DFT results

[r2SCAN] La3BeVS7 [P6_3, No. 173], T = 600 K: size of cubic forces relative to harmonic forces in per cent for classical thermal motion = 26, percentage contribution of four-phonon processes to the scattering of heat-carrying phonons = 9, percentage contribution of tunneling to thermal conductivity = 27
[r2SCAN+rVV10] cristobalite-like germanium diselenide [I-42d, No. 122], T = 300 K: lattice thermal conductivity (κ_l) along [100] = 3.0 W m⁻¹ K⁻¹, κ_L,b = 3.0 W m⁻¹ K⁻¹, κ_L along c = 4.7 W m⁻¹ K⁻¹
[HSE06 with spin–orbit coupling] strontium nitrate [Pa-3, No. 205], electrons (remark: The electrons are so heavy that they may hop rather than move in bands, which the calculation assumes): thermopower at 900 K for a doping level of 1e+18 cm⁻³ = -873 μV K⁻¹, thermopower at 900 K for a doping level of 1e+19 cm⁻³ = -674 μV K⁻¹, thermopower at 900 K for a doping level of 1e+20 cm⁻³ = -476 μV K⁻¹, thermopower at 900 K for a doping level of 1e+21 cm⁻³ = -276 μV K⁻¹
[r2SCAN and HSE06] Sr3CaCu2O6 [Cm]: piezoelectric stress coefficient e_33 maximized over crystal orientation = 0.20 C m⁻², maximum d_33 over all directions = 0.9 pC/N, largest shear piezoelectric strain coefficient = 1.9 pC/N, absolute value of the hydrostatic piezoelectric modulus d_h = 0.5 pC/N, maximum g_33 over all directions = 9.9 mV m/N, maximum k_t² = 0.2 %
[r2SCAN] tricadmium silicate [P4/nmm, No. 129]: phonon free energy at 50 K = 65 meV atom⁻¹, phonon free energy at 100 K = 62 meV atom⁻¹, phonon free energy at 200 K = 49 meV atom⁻¹, phonon free energy at 298 K = 29 meV atom⁻¹, phonon free energy at 600 K = -70 meV atom⁻¹, phonon free energy at 1000 K = -256 meV atom⁻¹
[r2SCAN] zinc tantalate [Imm2, No. 44]: average on-site IFC (Zn) = 135 N/m, average on-site IFC (Ta) = 479 N/m, average on-site IFC (O) = 229 N/m
[r2SCAN+rVV10] CuAlSnSe4 [I-4]: c_V(298 K) = 0.311 kJ/(kg K)
[r2SCAN+rVV10] Ca3BiP [Pnma] (remark: without LO-TO splitting): top zone-centre optical mode = 315 cm^-1